amorphous InGaZnO4 cooled from the melt at 270 K/ps, O atom (bonded to 2 In, 1 Ga and 1 Zn at 1.83 to 2.21 Å), defect-free, quenched sample 1 / LAK on r2SCAN geometries (remark: such values missed their lab check; a learned potential made the glass) / C_Q(¹⁷O) -2.58 MHz
amorphous Ga2O3 (a-Ga2O3), O atom (bonded to 3 Ga; 2.66 Å from the defect) (the lower in coupling of 2 such) at an O vacancy holding one H (charge +1; as H on metal; the missing O was bonded to 3 Ga; nearest metals Ga at 1.7 Å, Ga at 1.9 Å, Ga at 2.5 Å, Ga at 3.1 Å and Ga at 3.5 Å) / HSE06 on r2SCAN geometries (remark: such values missed their lab check; a learned potential made the glass) / C_Q(¹⁷O) 3.71 MHz
amorphous In-Ga-Zn-O (In:Ga:Zn = 1:1:2), O atom (bonded to 1 Ga and 2 Zn; 3.88 Å from the defect) at an O vacancy holding one H (charge +1; as H on metal; the missing O was bonded to 2 In and 2 Zn; nearest metals Zn at 1.9 Å, In at 2.1 Å, In at 2.5 Å, Zn at 3.0 Å and Ga at 3.4 Å) / LAK on r2SCAN geometries (remark: such values missed their lab check; a learned potential made the glass) / C_Q(¹⁷O) 4.36 MHz